Calculations on CsVO2 (I-42d) (start: HSE06) with G₀W₀@HSE06 yield a G0W0 quasiparticle band gap with an HSE06 starting point of 3.34 eV, a minimum spin-conserving direct band gap (HSE06+G0W0) of 3.71 eV, a splitting between majority- and minority-spin conduction band edges in HSE06-based G0W0 of 0.00 eV and a valence band edge spin splitting (HSE06+G0W0) of 0.00 eV.
Calculations on LiRh6SiP3 (No. 187) with r²SCAN yield a calculated E_gap of 0.0 eV.
With r²SCAN, we obtain for CaMgRhH5 (P4/nmm) an electronic part of the relative permittivity at the r²SCAN level of 6.70.
With PBE, we obtain for Cs4S (No. 194) a net magnetization of 0.0 μB/atom.